First-principles data

Task: estimate the hybrid DFT (HSE06) result for YP3O9 [C2221, no. 20].
Answer: theoretical direct band gap 7.61 eV and theoretical E_gap with SO coupling 7.61 eV

Q: What does DFT (r2SCAN) give for ThCu2Cs2S4 (110) [Pbam, no. 55]?
A: The valence band maximum below the vacuum level is 3.51 eV.

Q: What does DFT (r2SCAN) give for Al2PdRh (0001) [R-3m, no. 166]?
A: The surface energy σ is 1.56 J/m².

Q: What does DFT (r2SCAN) give for the (100) surface of Ba4Pb2Ga3Ta3O18 [Imm2]?
A: The surface energy σ is 0.88 J/m².

Task: estimate the r2SCAN+rVV10 result for SnC2N4 [Pbcn, no. 60].
Answer: bulk modulus B0 46 GPa

Q: What does DFT (r2SCAN) give for Al2BiLaO6 [Cmc21, no. 36]?
A: The high-frequency dielectric constant ε∞ (r2SCAN) is 4.97.

Task: estimate the DFT (r2SCAN) result for Mg8Ga11Sn8As27 [I-4].
Answer: magnetization M 0.00 μ_B/atom

Q: What does DFT (r2SCAN) give for the (21-31) surface of YFe3Si2 [P6/mmm]?
A: The surface energy σ is 1.98 J/m².

Task: estimate the DFT (r2SCAN) result for Mg5Lu2O8 [I4/mmm, no. 139].
Answer: magnetization M 0.00 μ_B/atom

Q: What does DFT (r2SCAN) give for PaCa2B6C6 (001) [Pbam, no. 55] (remark: on (001), C next to Pa, H to B and Pa)?
A: The r2SCAN E_act for surface dissociation of CH4 (gas-phase initial state) is 0.55 eV, the kinetic barrier to dissociation of surface-bound CH4 with the r2SCAN meta-GGA is 0.87 eV, the r2SCAN TS energy for CH4 dissociation relative to the gas-phase molecule and clean surface is 0.55 eV and the r2SCAN energy of CH4 fragments coadsorbed on neighboring sites is -0.51 eV.

Task: estimate the DFT (r2SCAN) result for AuNb2TaC2S [R3m, no. 160].
Answer: magnetization M 0.00 μ_B/atom

Q: What does DFT-PBEsol give for Al6Y2Ca [I41/amd, no. 141] (compare: mixture)?
A: The volume calculated with the PBEsol functional is 20.10 Å³/atom and the energy of formation ΔEf (GGA-PBEsol) is -0.470 eV/atom.